DFT results

Q: What does rev-vdW-DF2 give for an ordered monolayer of the phosphonic acid C12H11O3P (R-PO(OH)2 → RPO3H* + H*, R = biphenyl-4-yl, H* on a surface anion) on bare AlN(10-10) (3.24 molecules per nm², 1 per cell) (remark: protons moved, so the layer isn't quite the equation's product)?
A: The mean number of bonds to the surface is 2 per molecule and the mean bond length from the molecule's O to the surface's Al is 1.75 Å.

Q: What does rev-vdW-DF2 give for an ordered monolayer of the phosphonic acid C6H7O3P (R-PO(OH)2 → RPO3H* + ½ H2, R = phenyl) on bare Al(111) surface (3.63 molecules per nm², 1 per cell)?
A: The mean number of bonds to the surface is 2 per molecule and the mean bond length from the molecule's O to the surface's Al is 1.94 Å.

Task: estimate the rev-vdW-DF2 result for an ordered monolayer of the sulfonic acid C6H6O3S (R-SO3H → RSO3* + H*, R = phenyl, H* on a surface anion) on clean wz-ZnO(10-10) surface (2.39 molecules per nm², 2 per cell).
Answer: mean number of bonds to the surface 2 per molecule and mean bond length from the molecule's O to the surface's Zn 2.07 Å

Q: What does rev-vdW-DF2 give for an ordered monolayer of the sulfonic acid C6H6O3S (R-SO3H → RSO3* + ½ H2, R = phenyl) on bare Mo(110) surface (3.58 molecules per nm², 1 per cell)?
A: The mean number of bonds to the surface is 3 per molecule and the mean bond length from the molecule's O to the surface's Mo is 2.25 Å.

Task: estimate the rev-vdW-DF2 result for an ordered monolayer of the carboxylic acid C7HF5O2 (R-COOH → RCOO* + ½ H2, R = pentafluorophenyl) on bare Co(0001) (3.81 molecules per nm², 2 per cell).
Answer: mean number of bonds to the surface 2 per molecule and mean bond length from the molecule's O to the surface's Co 1.96 Å